Computed values

When AgNbHf (P4/nmm, No. 129) (partner: Ru(0001), face: (1 1 0)) is calculated with DFT-r2SCAN, the adhesion work on the Ru(0001) surface (r2SCAN meta-GGA) is 4.01 J m⁻², the wetting ratio W<sub>ad</sub>/2γ with Ru(0001) (r²SCAN) is 0.712 and the γ<sub>int</sub> with Ru(0001) (r2SCAN) is 0.63 J m⁻². We ran DFT-r2SCAN on ZnCu<sub>2</sub>Zr (Fm-3m, No. 225) (partner: Ru(0001), face: (1 1 0)) and found that its adhesion work on the Ru(0001) surface (r2SCAN meta-GGA) is 4.03 J m⁻². We ran DFT-r2SCAN on NiYCa (Cmcm, No. 63) and found that its adhesion work on the Ru(0001) surface (r2SCAN meta-GGA) is 2.00 J m⁻², its γ<sub>int</sub> with Ru(0001) (r2SCAN) is 1.26 J m⁻² and its wetting ratio W<sub>ad</sub>/2γ with Ru(0001) (r²SCAN) is 0.355. When AlTi<sub>7</sub> (P-6m2, No. 187) (partner: Ru(0001), face: (0 0 1)) is calculated with DFT-r2SCAN, the adhesion work on the Ru(0001) surface (r2SCAN meta-GGA) is 5.34 J m⁻². We ran DFT-r2SCAN on GaTi<sub>2</sub>Ge<sub>3</sub> (C222, No. 21) (partner: Ru(0001), face: (0 1 0)) and found that its adhesion work on the Ru(0001) surface (r2SCAN meta-GGA) is 3.88 J m⁻².